Computed values

| Compound | Space group | Theory | Net magnetic moment [μB per atom] |
|---|---|---|---|
| AgRuTaO5 (silver ruthenium tantalum oxide) | P2/m | DFT-r2SCAN | 0.00 |
| InHfTe3 (indium hafnium telluride) | C2/m | r2SCAN+rVV10 | 0.00 |